Simulation summary

| compound | symmetry | system | method | remark | formation energy E_f [eV] |
|---|---|---|---|---|---|
| Sn5Ge11 | P-4m2 | neutral Sn vacancy (site 3 of 3), 32-atom cell, Sn-rich | HSE06 | doubtful: it includes the strain energy of another functional's geometry | 2.14 |
| H2PbAlO2F3 | P-1 | neutral F vacancy (next to 1 Al), 36-atom cell, from the pure elements | LDA | doubtful: it includes the strain energy of another functional's geometry | 6.10 |
| PbCdS2 | P1 | neutral S-on-Pb antisite (site 3 of 3), 24-atom cell, from the pure elements | PBEsol | - | 1.96 |
| tetragonal calcium palladium antimonide Ca2Pd3Sb4 | I4/mmm | neutral vacant Pd site (site 2 of 3), 36-atom supercell, elemental reference states | r²SCAN | - | 1.13 |
| rhombohedral thallium tantalum fluoride TlTaF6 | R-3 | neutral vacant Tl site, 32-atom supercell, elemental reference states | r²SCAN | doubtful: it includes the strain energy of another functional's geometry | 4.75 |
| monoclinic Mg2S4SeZn3 | Cm | neutral vacant S site (site 2 of 4), 30-atom supercell, elemental reference states | r2SCAN+rVV10 | - | 4.29 |
| rhombohedral Ca-Pt-Zn compound Ca2Pt3Zn | R-3m | neutral vacant Ca site, 24-atom supercell, elemental reference states | PBEsol | - | 2.37 |
| triclinic copper iodide CuI3 | P-1 | neutral vacant Cu site, Cu-rich case, periodic cell with 32 atoms | PBEsol | - | 0.57 |
| orthorhombic yttrium platinum silicide Y2PtSi | Amm2 | neutral vacant Pt site, 24-atom supercell, elemental reference states | AM05 | doubtful: it includes the strain energy of another functional's geometry | 2.75 |
| monoclinic strontium gold nitride Sr6AuN | C2/m | neutral interstitial Sr, 32-atom supercell, elemental reference states | PBEsol | - | 1.31 |
| tetragonal Rh-Cu-Al compound Rh5CuAl4 | P4/mmm | neutral Cu antisite on the Rh site (next to 4 Al and 4 Cu), 40-atom supercell, elemental reference states | r²SCAN | - | 0.60 |
| TiSnSe2Te2 | P2/m | neutral Sn interstitial, 24-atom cell, from the pure elements | HSE06+D3(BJ) | doubtful: it includes the strain energy of another functional's geometry | -0.45 |
| tetragonal magnesium lanthanum antimonide MgLaSb2 | P4/nmm | neutral interstitial La, 64-atom supercell, elemental reference states | OFR2 | doubtful: it includes the strain energy of another functional's geometry | 1.44 |
| tetragonal cesium tetrachloroplatinate(II) | P4/mmm | neutral vacant Cl site, 28-atom supercell, elemental reference states | r2SCAN+rVV10 | - | 3.18 |
| monoclinic Ge3SSe4Sn2 | Cm | neutral vacant Ge site (site 3 of 3), 30-atom supercell, elemental reference states | MACE-MPA-0 (machine-learned potential) | - | 0.01 |
| hexagonal BTeZr2 | P63/mmc | neutral vacant Zr site, 32-atom supercell, elemental reference states | PBEsol | - | 5.46 |
| Hf9Re4O3 | P63/mmc | neutral Re interstitial, 32-atom cell, from the pure elements | r²SCAN | - | 0.97 |
| tetragonal Ta-Nb compound Ta3Nb2 | I4/mmm | neutral Nb antisite on the Ta site (next to 8 Nb), Nb-rich case, periodic cell with 25 atoms | SevenNet-l3i5 (machine-learned potential) | - | 0.00 |
| rhombohedral La-Ir-Co-Al compound LaIr2CoAl4 | R-3m | neutral vacant Al site (4-fold site), 32-atom supercell, elemental reference states | HSE06 | doubtful: it includes the strain energy of another functional's geometry | 2.91 |
| tetragonal Ti-Ta-Sn compound Ti2TaSn | P42/mmc | neutral vacant Ta site, 32-atom supercell, elemental reference states | HSE06 | doubtful: it includes the strain energy of another functional's geometry | 1.19 |
| RuFe2Al3 | P4/mmm | neutral Fe-on-Ru antisite, 24-atom cell, from the pure elements | AM05 | doubtful: it includes the strain energy of another functional's geometry | 0.86 |
| tetragonal Ni-Cu compound NiCu3 | P4/mmm | neutral Ni antisite on the Cu site (next to 12 Cu), Ni-rich case, periodic cell with 32 atoms | PBEsol | - | 0.12 |
| monoclinic Nb-V-Mo compound Nb2V5Mo5 | C2/m | neutral vacant vanadium site (next to 6 Mo, 4 Nb and 4 V), 36-atom supercell, elemental reference states | MACE-MPA-0 (machine-learned potential) | - | 3.45 |
| Ag6Cu | I4/mmm | neutral Cu-on-Ag antisite (site 3 of 3), 35-atom cell, Cu-rich | PET-MAD-S 1.6 (machine-learned potential) | - | 0.26 |
| tetragonal platinum palladium silicide PtPdSi | P4/nmm | neutral vacant Pd site, 24-atom supercell, elemental reference states | PBEsol | - | 1.65 |
| tetragonal Mg-In-Al compound Mg9In2Al | P4/mmm | neutral Al antisite on the In site, 48-atom supercell, elemental reference states | r2SCAN+SOC | doubtful: it includes the strain energy of another functional's geometry | 0.52 |
| trigonal AsCNTi3 | P-3m1 | neutral vacant C site, 48-atom supercell, elemental reference states | r2SCAN+SOC | doubtful: it includes the strain energy of another functional's geometry | 2.58 |
| orthorhombic silver tin germanide Ag14SnGe | Amm2 | neutral O interstitial defect, 32-atom supercell, elemental reference states | HSE06 | doubtful: it includes the strain energy of another functional's geometry | -0.09 |
| niobium tungsten selenide Nb3WSe8 | - | neutral W antisite on the Nb site (site 3 of 3) in a sheet, 36-atom supercell, elemental reference states | HSE06 | doubtful: it includes the strain energy of another functional's geometry | 1.10 |
| Pt2NiCu5 | Pbam | neutral Pt-on-Ni antisite, 32-atom cell, from the pure elements | PBEsol | - | -0.07 |
| tetragonal lithium vanadium oxide LiVO2 | I41/amd | neutral interstitial O, 32-atom supercell, elemental reference states | WC | doubtful: it includes the strain energy of another functional's geometry | 1.41 |
| Sr2Pt4CuAl3 | P-4m2 | neutral Al vacancy (4-fold site), 30-atom cell, from the pure elements | HSE06 | doubtful: it includes the strain energy of another functional's geometry | 1.86 |